When thermal ALD of Ni on Ni(111) from Ni(EtCp)2, then O2 (doses: 10 Pa for 2 s then 100 Pa for 10 s, with 5 s purges) is calculated with a mean-field microkinetic model on rev-vdW-DF2 (worse than guessing on published processes) (remark: this model missed its lab check; the growth of metal is probably false, as such processes give oxides; may miss an oxide, with no Hubbard U; the model has no sink for the precursor's carbon, so any that stays limits growth; saturation is unsure, as dense layers rebuild the surface; rests on which adsorbates are assumed to crowd each other; the precursor may go on decomposing, so the real window may end far lower; the film may be impure), the bottom of the ALD process temperature window, scan of 50–400 °C is 175 °C.